First-principles data

| crystal | symmetry | case | method | result |
|---|---|---|---|---|
| Ag2BeSiSe2S2 | Pc | - | r2SCAN+rVV10 | density 4.80 g/cm³; cohesive energy 3.88 eV/atom |
| Ta2Ni3Pd3 (113) | P4mm | nonmagnetic calculation | r2SCAN | surface energy 2.3 J/m² |
| Sr2InSbO6 (001) | P2_1/c | on: anion | r2SCAN | adsorption energy of H on an anion -0.74 eV |
| Cs2RuRh3Sb4 | Cm | - | r2SCAN+rVV10 | energy of formation -0.5 eV per atom |